DFT results

yttrium substituting for aluminum at the 180-degree domain wall on (10-10) in wurtzite AlN (zigzag-type IDB*, defect charge state 0, defect coverage of one per 185 Å² of wall, planar wall displacement) was studied in r2SCAN+rVV10 (remark: not checked against measurements), where its activation energy for the domain wall to step through the defect (easier direction) equals 5.965 eV, its barrier to the wall stepping through the defect in the less favorable direction equals 6.145 eV, its overall activation energy for the domain wall to cross the defect, easier direction equals 6.118 eV, its maximum cumulative energy rise as the domain wall passes the defect, harder direction equals 6.145 eV and its energy barrier for moving the defect-free domain wall over the same wall area equals 6.034 eV.

a N-site vacancy defect within a 180° ferroelectric domain wall lying in the (21-30) plane of wurtzite AlN (array of kinks spaced 2.5 cells apart on an IDB*, wall moves as the kinks move, defect of charge +1, wall area 123 Å²/defect) was studied in PBEsol on r2SCAN+rVV10 geometries (remark: not checked against measurements; uncorrected for its images' field, which can attract the wall), where its activation energy for the domain wall to step through the defect (easier direction) equals 0.793 eV, its barrier to the wall stepping through the defect in the less favorable direction equals 0.796 eV, its overall activation energy for the domain wall to cross the defect, easier direction equals 1.610 eV and its maximum cumulative energy rise as the domain wall passes the defect, harder direction equals 1.610 eV.

V_O at the 180° domain wall parallel to (010) in the polar orthorhombic Pca2₁ phase of Hf₀.₅Zr₀.₅O₂ (with the tetragonal pattern reversed and the polar layers in register, which is locally Pbca, cations ordered in planes that alternate along c, at +1% biaxial strain across the polar axis, charge +2, defect at (0.25, 0.25, 0.25) of the non-polar parent's cell, 4-fold O site, one defect per 53 Å² of wall, wall moving with oxygen crossing the cation plane) was studied in LDA on r2SCAN+rVV10 geometries (remark: not checked against measurements; uncorrected for its images' field, which can attract the wall), where its activation energy for the domain wall to step through the defect (easier direction) equals 1.134 eV, its barrier to the wall stepping through the defect in the less favorable direction equals 1.177 eV, its overall activation energy for the domain wall to cross the defect, easier direction equals 1.141 eV and its maximum cumulative energy rise as the domain wall passes the defect, harder direction equals 1.229 eV.

oxygen substituting for nitrogen at the 180-degree domain wall on (10-10) in wurtzite AlN (zigzag IDB*, +4% biaxial strain perpendicular to c, q = +1, 94 Å² of wall per defect, moving wall constrained to stay flat) was studied in LDA on r2SCAN+rVV10 geometries (remark: not checked against measurements; uncorrected for its images' field, which can attract the wall), where its activation energy for the domain wall to step through the defect (easier direction) equals 1.680 eV, its barrier to the wall stepping through the defect in the less favorable direction equals 1.817 eV, its overall activation energy for the domain wall to cross the defect, easier direction equals 1.915 eV and its maximum cumulative energy rise as the domain wall passes the defect, harder direction equals 1.921 eV.

Al in place of Hf paired with a vacancy of O at the 180° domain wall on (010) in polar orthorhombic (Pca21) HfO2 (with the tetragonal pattern kept and the polar layers in register, charge +1, defect at (0, 0, 0) and (0.25, -0.25, -0.25) of the non-polar parent's cell, 3-fold O site, one defect per 53 Å² of wall, wall moving with oxygen staying in its cation tetrahedron) was studied in r2SCAN on r2SCAN+rVV10 geometries (remark: not checked against measurements; uncorrected for its images' field, which can attract the wall), where its activation energy for the domain wall to step through the defect (easier direction) equals 0.078 eV, its barrier to the wall stepping through the defect in the less favorable direction equals 0.089 eV, its overall activation energy for the domain wall to cross the defect, easier direction equals 0.543 eV and its maximum cumulative energy rise as the domain wall passes the defect, harder direction equals 0.683 eV.

an Al_Zr + V_O complex at the (010)-plane 180° domain wall in Pca2₁ orthorhombic ZrO₂ (Pbca-type wall reversing the tetragonal pattern but keeping polar-layer registry, q = +1 complex involving a 3-coordinate O site, at (0, 0, 0) and (-0.25, -0.25, 0.25) in the paraelectric parent cell, one per 54 Å² of wall, switching path with O going through the cation plane) was studied in r2SCAN on r2SCAN+rVV10 geometries (remark: not checked against measurements; uncorrected for its images' field, which can attract the wall), where its activation energy for the domain wall to step through the defect (easier direction) equals 0.417 eV, its barrier to the wall stepping through the defect in the less favorable direction equals 0.431 eV, its overall activation energy for the domain wall to cross the defect, easier direction equals 0.946 eV and its maximum cumulative energy rise as the domain wall passes the defect, harder direction equals 0.988 eV.

V_O at the 180° domain wall parallel to (010) in the polar orthorhombic Pca2₁ phase of HfO₂ (tetragonal mode preserved across the wall, polar layers in registry, charge state +2, defect at (0.25, 0.75, 0.25) in the nonpolar parent cell, 3-fold coordinated O site, one defect per 106 Å² of wall, wall motion with O remaining inside its cation tetrahedron) was studied in PBEsol on r2SCAN+rVV10 geometries (remark: not checked against measurements; a lower form on the path isn't counted; uncorrected for its images' field, which can attract the wall), where its activation energy for the domain wall to step through the defect (easier direction) equals 0.029 eV, its barrier to the wall stepping through the defect in the less favorable direction equals 0.029 eV, its overall activation energy for the domain wall to cross the defect, easier direction equals 0.794 eV and its maximum cumulative energy rise as the domain wall passes the defect, harder direction equals 0.806 eV.

Zr in place of Hf at the 180° domain wall on (010) in polar orthorhombic (Pca21) HfO2 (with the tetragonal pattern reversed and the polar layers in register, which is locally Pbca, charge 0, defect at (0, 0, 0) of the non-polar parent's cell, one defect per 53 Å² of wall, wall moving with oxygen crossing the cation plane) was studied in r2SCAN on r2SCAN+rVV10 geometries (remark: not checked against measurements), where its activation energy for the domain wall to step through the defect (easier direction) equals 0.858 eV, its barrier to the wall stepping through the defect in the less favorable direction equals 0.864 eV, its overall activation energy for the domain wall to cross the defect, easier direction equals 0.863 eV, its maximum cumulative energy rise as the domain wall passes the defect, harder direction equals 0.864 eV and its energy barrier for moving the defect-free domain wall over the same wall area equals 0.856 eV.